First-principles data

- ScRuCoIn [F-43m]: LDA ΔEf -0.28 eV/atom